Simulation summary

compound, space group, case, functional, remark, substitution energy [eV]
wurtzite InN, P63mc, "Zn substituting for In, 1 in 18", SevenNet-l3i5 (machine-learned potential), -, 0.78
hexagonal MoWSe₂Te₂, "P6̄m2, no. 187", "vanadium substitutional on W, 1 in 4", rev-vdW-DF2, -, -0.50
tetragonal SiC₇, "P4̄2m, no. 111", "H_{C} (site 1 of 3), under +0.8% of biaxial strain in the (001) plane, 1 in 28", PBE, -, 0.53
rhombohedral FeBi₂LaO₆, "R3, no. 146", "Cd_{Bi} (6-fold site), 1 in 6", PBEsol, doubtful, 0.31